With r2SCAN ΔSCF on r2SCAN+rVV10 geometries, we obtain for a surface Hf atom (bonded to 5 O, and to O of the adsorbate; 1.5 Å below the adsorbate-free surface's top heavy atom) beside intact adsorbed HCHO on hydroxylated (-111) surface of monoclinic HfO2 with 2.3 terminal and 2.3 bridging OH groups per nm² (adsorbate coverage of 0.76 per nm²) (remark: its lab check passed, but had no case like this; a bond of the surface opens; less sure for a transition metal in a compound) a Hf 4f7/2 relative binding energy (substrate line set to zero) of -0.11 eV, an initial-state contribution to the substrate-referenced hafnium 4f7/2 binding-energy shift of -0.35 eV and a screening component of the substrate-referenced hafnium 4f7/2 binding-energy shift of 0.24 eV.
With r2SCAN ΔSCF on r2SCAN+rVV10 geometries, we obtain for a Hf atom (bonded to O and 7 C, and to 3 Ru of the surface) of intact adsorbed Hf(MeCp)2Me(OMe) on bare Ru(0001) (coverage 0.63 per nm²) (remark: not checked against measurements; partly dissociated, with a bond stretched by over 18%; at best metastable, as a reacted form is lower; less sure for a transition metal in a compound) a core-level Hf 4f7/2 binding-energy shift (relative to Hf bonded to O and 11 C in gaseous Hf(MeCp)2Me(OMe), after adding the adsorbate-free surface's work function) of -0.26 eV, an initial-state part of the Hf 4f7/2 shift (relative to Hf bonded to O and 11 C in gaseous Hf(MeCp)2Me(OMe), after adding the adsorbate-free surface's work function) of 2.09 eV and a final-state (screening) part of the Hf 4f7/2 shift (relative to Hf bonded to O and 11 C in gaseous Hf(MeCp)2Me(OMe), after adding the adsorbate-free surface's work function) of -2.35 eV.
Calculations on a Hf atom (in C6H18HfN3; bonded to 3 N, and to Ta of the surface) of the adsorbed product of the step Hf(NMe2)4 → Hf(NMe2)3* + NMe2* on clean Ta(110) (adsorbate coverage of 0.81 per nm²) with RPBE ΔSCF on r2SCAN+rVV10 geometries (remark: not checked against measurements; the product may have lower forms; less sure for a transition metal in a compound) yield a ΔBE Hf 4f7/2 + φ (ref. Hf bonded to 4 N in gaseous Hf(NMe2)4, φ of the adsorbate-free surface) of -0.53 eV.